Computed values

Formula  Symmetry  Case  Theory  Calculated smallest direct gap [eV]  expt.
ordered Ga0.5Al0.5N  R-3m, rhombohedral  uniaxially strained by +1.5% along [0001]  B1WC  3.700  -
AlAs  -  +1.5% biaxial strain parallel to (110)  r2SCAN meta-GGA  2.309  unstrained AlAs (zincblende, F-43m): smallest direct gap 3.03 eV (300 K, excitonic gap, photoluminescence)